DFT results

Crystal, Space group, Case, Functional, Mean atomic volume [Å3/atom]
NiCrF6, R-3, -3% biaxial strain in the (0001) plane, r²SCAN+rVV10, 10.6